Computed values

| formula | case | theory | remark | thermochemical threshold energy at 0 K [eV] |
|---|---|---|---|---|
| gas-phase dissociative electron attachment e⁻ + SiI(OMe)2 → SiI(OMe) + OCH3⁻ | - | B2GP-PLYP-D3(BJ)//ωB97X-D3(BJ) | not checked against measurements | 1.48 |
| the gas-phase dissociative ionization e⁻ + IrCp(NMe3) → IrCp⁺ + NMe3 + 2 e⁻ | - | B2GP-PLYP-D3(BJ)//ωB97X-D3(BJ) | not checked against measurements | 8.27 |
| the gas-phase dissociative ionization e⁻ + HfPh(OMe)3 → Hf(OMe)3⁺ + Ph + 2 e⁻ | - | ωB97M-V//ωB97X-D3(BJ) | not checked against measurements | 9.84 |
| the gas-phase ion-pair formation e⁻ + AsOBr3 → AsBr3⁺ + O⁻ + e⁻ | - | B2GP-PLYP-D3(BJ)//ωB97X-D3(BJ) | not checked against measurements | 11.35 |
| capture of a free electron by vapor-phase CF3OCHF2 with dissociation to CF3O⁻ + CHF2 | parent molecule: difluoromethyl trifluoromethyl ether | B2GP-PLYP-D3(BJ)//ωB97X-D3(BJ) | not checked against measurements | -0.09 |
| gas-phase ion-pair formation e⁻ + PCl2(NEtMe) → PCl2⁻ + NEtMe⁺ (rearranged) + e⁻ | - | CCSD(T)//ωB97X-D3(BJ) | not checked against measurements | 6.73 |
| gas-phase negative ion formation via e⁻ + CuF2 → CuF + F⁻ | - | B2GP-PLYP-D3(BJ)//ωB97X-D3(BJ) | not checked against measurements | -0.06 |
| gas-phase dissociative electron attachment e⁻ + GaMe(tBu) → GaMe + tBu⁻ | - | ωB97M-V//ωB97X-D3(BJ) | not checked against measurements | 1.04 |
| gas-phase dissociative ionization e⁻ + GaHEt2 → GaHEt⁺ + C2H5 + 2 e⁻ | - | B2GP-PLYP-D3(BJ)//ωB97X-D3(BJ) | not checked against measurements | 9.23 |
| capture of a free electron by vapor-phase GaH2(NiPr2) with dissociation to GaH2⁻ + NiPr2 | - | ωB97M-V//ωB97X-D3(BJ) | not checked against measurements | 2.18 |
| gas-phase ion-pair formation e⁻ + ZnMe(NHMe) → Zn(NHMe)⁺ + CH3⁻ + e⁻ | - | ωB97M-V//ωB97X-D3(BJ) | not checked against measurements; a ground state's spin is unsure | 10.95 |
| gas-phase negative ion formation via e⁻ + TaCl3(OH) → TaCl2(OH) + Cl⁻ | - | B2GP-PLYP-D3(BJ)//ωB97X-D3(BJ) | not checked against measurements; a ground state's spin is unsure | 0.80 |